1T-HfTe2 in P-3m1 was studied in N12 (remark: doubtful), where its density of states within about 0.4 eV of the Fermi level equals 0.272 states/eV per atom.
A neutral Sr vacancy in SrMg5 in P4/mmm (54-atom cell) was studied in MS-PBEl, where its density of states within about 0.4 eV of the Fermi level equals 0.505 states/eV per atom.
A neutral Ti vacancy in TiTaGe in I4/mmm (30-atom cell) was studied in DFT (r2SCAN), where its density of states within about 0.4 eV of the Fermi level equals 0.654 states/eV per atom.
A neutral Ga vacancy in CaYPd4Ga2 in P-6m2 (32-atom cell) was studied in DFT (PBEsol), where its density of states within about 0.4 eV of the Fermi level equals 0.482 states/eV per atom.
Within DFT (PBEsol), Li substituting for Ti (14-fold site) in Ti in P6/mmm (11.1% Li) is found to have a density of states within about 0.4 eV of the Fermi level of 1.148 states/eV per atom.
Within DFT (r2SCAN), a Sc_Sb[0] center in Sc3C2Sb in P6_3/mmc (36-atom cell) is found to have a density of states within about 0.4 eV of the Fermi level of 0.486 states/eV per atom.
Within DFT (PBEsol), a Hg_Tl center in LaPdTl in P31m (1 in 9) is found to have a density of states within about 0.4 eV of the Fermi level of 0.655 states/eV per atom.
Ga substituting for Nb in delta′-NbN in P63/mmc (1 in 24) was studied in r2SCAN+rVV10, where its density of states within about 0.4 eV of the Fermi level equals 0.235 states/eV per atom.